Computed values

[BLYP] Pb5Se4Te (C2/m): energy of formation = -0.6 eV/atom
[LMBJ] NaInCl4 (sodium tetrachloroindate) (#82) (remark: doubtful): hole mass (harmonic mean over directions) = 4.259 m_e
[hybrid DFT (HSE06)] Al4As2PSb (#160), +2% uniaxial strain along [0001]: calculated band gap = 1.0 eV
[LAK] copper mercury arsenide CuHgAs (#186): density of states within about 0.2 eV of the Fermi level = 0.334 states/eV per atom